{"formula": "Mg4HgSeTe4", "sg": "Imm2, no. 44", "xc": "PBEsol", "bulk modulus [GPa]": 39}